{"compound": "F_O defect in a-In-Ga-Zn-O with a cation ratio of In:Ga:Zn = 1:1:4", "system": "on a host O site, original nearest neighbours Zn (1.97 Å), Zn (1.97 Å), In (2.08 Å) and In (2.48 Å)", "method": "HISS", "remark": "a learned potential made the glass; not checked against measurements; one site in one model", "transition level below conduction band (+1/-1) [eV]": -0.58}
{"compound": "rutile TiO2 with 2 Al for Ti and 1 O vacancy in 16 formula units", "system": "lowest arrangement found, (110) film at 0% biaxial strain, space group Fmm2", "method": "LDA", "remark": "not checked against measurements; for one orientation of the dopants", "calculated band gap [eV]": 1.93}
{"compound": "otherwise H-terminated Si(110)", "system": "band of the Si-H stretch of SiH bonded to Si (one mode per cell) at the reacting site after the step SiH2Cl* → SiH* + HCl(g) (at two bonded surface atoms (Si-SiH2Cl and Si-H)), A_cell = 1.3 nm²", "method": "r2SCAN+rVV10", "remark": "not checked against measurements; this method's intensities are noisy on Si and Ge, and weak ones by twofold or more; the product may have lower forms", "infrared intensity (per cell, field normal to the surface) [km/mol]": 9.3}
{"compound": "vitreous Si3N4", "system": "one Ar atom, diffusion bottleneck in one simulation cell, ring of 6 Si + 6 N, center 1.3 Å from the nearest unperturbed host atom, closest contact d(Ar–Si) = 2.24 Å", "method": "rev-vdW-DF2 on r2SCAN+rVV10 geometries", "remark": "not checked against measurements; a learned potential made the glass; bonds of the glass change; a lower path may be missing", "barrier to permeation (highest point of the easiest path through the glass, relative to the free gas) [eV]": 7.70, "barrier to diffusion (highest point of the easiest path through the glass, relative to the lowest site) [eV]": 5.31}
{"compound": "gas-phase dissociation OsMe4 → OsMe3 + CH3", "method": "CCSD(T)//ωB97X-D3(BJ)", "remark": "not checked against measurements", "bond dissociation energy at 0 K [eV]": 2.97}
{"compound": "wurtzite GaN with Be on 8.33% of the cation sites and Si on 8.33% of the cation sites", "system": "stress-free, one quasi-random Ga40Be4Si4N48 cell", "method": "r2SCAN+rVV10", "remark": "the same calculation in HSE06 missed its lab check", "calculated band gap (counting any defect levels) [eV]": 2.44}
{"compound": "amorphous Al2O3 with 7.2 OH per nm²", "system": "reaction MoCl5 → MoCl4* + Cl* at a full inhibitor layer of dichlorodimethylsilane (bound by SiMe2Cl2 + H* → SiC2H6Cl* + HCl; 3.6 per nm²), less one molecule per cell,, 1.11 nm² cell, gas at 10 Pa", "method": "transition-state theory on rev-vdW-DF2//r2SCAN+rVV10", "remark": "not checked against measurements; one patch of a glass that a learned potential made; the slab has a lower form; with estimated vibrations", "log10 of the rate constant of the reaction from the adsorbed state in s⁻¹ (400 °C)": 0.3}
{"compound": "polar orthorhombic (Pca21) ZrO2 with C on 6.25% of the cation sites", "system": "no applied stress, one SQS realization with cell contents Zr30C2O64", "method": "HSE06", "remark": "not checked against measurements", "mean optical permittivity": 4.53}
{"compound": "reaction CHCHCCH* → C2H2* + CHC* on Si-terminated IrSi(011) (axes b < a < c)", "method": "rev-vdW-DF2", "remark": "this method missed its lab check", "activation barrier from the adsorbed reactant [eV]": 2.29}
{"compound": "zinc-blende GaSb", "space_group": "F-43m, No. 216", "system": "P on the Sb site, charge-neutral", "method": "PBEsol", "remark": "the host's gap nearly or wholly closes in this functional", "stretching force constant between P and Ga (the 4 nearest Ga) [eV/Å²]": 4.6}
{"compound": "low-density amorphous InGaZnO4 (5.53 g/cm³)", "system": "Ga atom (neighbours O at 1.85, 1.89, 1.91 and 2.03 Å; H at 1.69 Å; nearest metal In at 2.95 Å; 1.69 Å from the defect) at an O vacancy holding one H (charge -1; as H on metal; the missing O was bonded to 3 In and 1 Ga; nearest metals Ga at 2.0 Å, In at 2.2 Å, In at 2.3 Å, In at 2.7 Å and In at 3.0 Å)", "method": "r2SCAN ΔSCF", "remark": "not checked against measurements; a learned potential made the glass; metals trap two of the electrons, and in HSE06 such forms are almost never as stable as charge +1; without the cell's charged background, about 0.2 eV higher per unit of positive charge", "core-level Ga 2p binding-energy shift (relative to its element's mean in the defect-free film) [eV]": -0.32}
{"compound": "interstitial N in a TiN(111)/a-HfO2/TiN(111) stack with an excess of 5.2 O per nm²", "system": "interface 1, 1.6 Å from the electrode's surface plane, 8.6×10¹³ /cm²", "method": "LAK", "remark": "one site in one model; the defect moves or rebonds away from this site; includes a wider rearrangement of the stack; the oxide holds a little charge at the Fermi level; only its sign was checked against measurements", "shift of the electron barrier (positive if the effective work function rises) [eV]": -0.11}